{"compound": "TaCo4Al", "space_group": "P-3m1", "system": "spins alternating (11-20) planes", "method": "LDA", "magnetic moment [μB per atom]": 0.25}